DFT results

Task: estimate the B2GP-PLYP-D3(BJ)//ωB97X-D3(BJ) result for gaseous GaMe2(iPr) (name: isopropyldimethylgallium).
Answer: vertical ionization energy 8.68 eV

Task: estimate the CCSD(T)//ωB97X-D3(BJ) result for gaseous Cu(N2) (name: (dinitrogen)copper) (remark: not checked against measurements).
Answer: vertical ionization energy 7.60 eV, adiabatic IE 6.63 eV, vertical electron affinity 1.20 eV, adiabatic electron affinity (EA_a) 1.25 eV and anion vertical electron detachment energy (VEDE) 1.26 eV

Task: estimate the ωB97M-V//ωB97X-D3(BJ) result for gaseous MoCp(OH)2 (name: (cyclopentadienyl)dihydroxomolybdenum) (remark: not checked against measurements; a ground state's spin is unsure).
Answer: vertical ionization energy 6.50 eV, adiabatic IE 6.23 eV, vertical electron affinity 0.05 eV and adiabatic electron affinity (EA_a) 0.78 eV

Task: estimate the ωB97M-V//ωB97X-D3(BJ) result for gaseous Mo(CO)3 (name: tricarbonylmolybdenum).
Answer: vertical ionization energy 8.07 eV

Q: What does ωB97M-V//ωB97X-D3(BJ) give for gaseous Mo(NtBu)Me (name: (tert-butylimido)(methyl)molybdenum) (remark: not checked against measurements)?
A: The vertical ionization energy is 7.20 eV, the adiabatic IE is 6.38 eV, the vertical electron affinity is 0.85 eV, the adiabatic electron affinity (EA_a) is 0.94 eV and the anion vertical electron detachment energy (VEDE) is 0.95 eV.

Task: estimate the ωB97M-V//ωB97X-D3(BJ) result for gaseous CH2Cl2 (name: dichloromethane).
Answer: vertical ionization energy 11.34 eV and adiabatic IE 10.97 eV

Task: estimate the CCSD(T)//ωB97X-D3(BJ) result for gaseous Mg(OH) (name: hydroxomagnesium) (remark: not checked against measurements).
Answer: vertical ionization energy 7.47 eV, adiabatic IE 7.39 eV, vertical electron affinity 1.09 eV, adiabatic electron affinity (EA_a) 1.16 eV and anion vertical electron detachment energy (VEDE) 1.23 eV

Q: What does ωB97M-V//ωB97X-D3(BJ) give for gaseous LuH2 (name: lutetium dihydride) (remark: not checked against measurements)?
A: The vertical ionization energy is 6.46 eV, the adiabatic IE is 6.39 eV, the vertical electron affinity is 0.83 eV, the adiabatic electron affinity (EA_a) is 0.92 eV and the anion vertical electron detachment energy (VEDE) is 1.00 eV.

Q: What does ωB97M-V//ωB97X-D3(BJ) give for gaseous CH3Cl (name: chloromethane)?
A: The vertical ionization energy is 11.26 eV and the adiabatic IE is 11.11 eV.

Task: estimate the B2GP-PLYP-D3(BJ)//ωB97X-D3(BJ) result for gaseous c-C5F8 (name: octafluorocyclopentene).
Answer: vertical ionization energy 11.61 eV, adiabatic IE 11.08 eV and adiabatic electron affinity (EA_a) 0.81 eV

Task: estimate the r2SCAN-D4//ωB97X-D3(BJ) result for gaseous PdF2 (name: palladium difluoride) (remark: not checked against measurements; a ground state's spin is unsure).
Answer: vertical ionization energy 11.16 eV, adiabatic IE 11.05 eV and adiabatic electron affinity (EA_a) 3.11 eV

Q: What does ωB97M-V//ωB97X-D3(BJ) give for gaseous CF2Br2 (name: dibromodifluoromethane)?
A: The vertical ionization energy is 10.96 eV and the adiabatic IE is 10.58 eV.

Q: What does r2SCAN-D4//ωB97X-D3(BJ) give for gaseous SiH(CF3) (name: hydrido(trifluoromethyl)silicon) (remark: not checked against measurements)?
A: The vertical ionization energy is 9.75 eV, the adiabatic IE is 9.25 eV, the vertical electron affinity is 1.86 eV and the anion vertical electron detachment energy (VEDE) is 2.08 eV.

Task: estimate the B2GP-PLYP-D3(BJ)//ωB97X-D3(BJ) result for gaseous dmp (name: 3-dimethylaminopropyl radical) (remark: not checked against measurements).
Answer: vertical ionization energy 8.06 eV, adiabatic ionization energy (rearranged cation) 4.91 eV and anion vertical electron detachment energy (VEDE) 0.39 eV

Q: What does B2GP-PLYP-D3(BJ)//ωB97X-D3(BJ) give for gaseous LaCl2(OMe) (name: dichloro(methoxo)lanthanum) (remark: not checked against measurements)?
A: The vertical ionization energy is 10.33 eV, the adiabatic IE is 9.47 eV, the vertical electron affinity is 0.95 eV, the adiabatic electron affinity (EA_a) is 1.03 eV and the anion vertical electron detachment energy (VEDE) is 1.16 eV.

Task: estimate the B2GP-PLYP-D3(BJ)//ωB97X-D3(BJ) result for gaseous LaMe2(OH) (name: hydroxodimethyllanthanum) (remark: not checked against measurements).
Answer: vertical ionization energy 7.89 eV, adiabatic IE 7.07 eV, vertical electron affinity 0.54 eV, adiabatic electron affinity (EA_a) 0.61 eV and anion vertical electron detachment energy (VEDE) 0.66 eV